compound & system & method & work function [eV] \\
\hline
Sb$_{2}$Te$_{3}$ & substitutional Pb on the Sb site in a sheet, 25% Pb & optB86b-vdW & 5.2 \\